The reaction O-[C3H9Si]* + Ru(acac)2(CO)2 → O-Ru(acac)(CO)2* + [C3H9Si]acac (Ru(acac)2(CO)2 = bis(acetylacetonato)dicarbonylruthenium) at a full inhibitor layer of (dimethylamino)trimethylsilane (bound by SiMe3(NMe2) + H* → SiC3H9* + C2H7N; 2.8 per nm²), less one molecule per cell, on amorphous SiO₂ with 4.1×10¹⁴ OH/cm² (supercell area of 1.45 nm²) was studied in optB88-vdW//r2SCAN+rVV10 (remark: not checked against measurements; a higher saddle may lie on the way; crowded by its periodic images; one patch of a glass that a learned potential made; the slab has a lower form), where its barrier height measured from the adsorbed state equals 3.00 eV.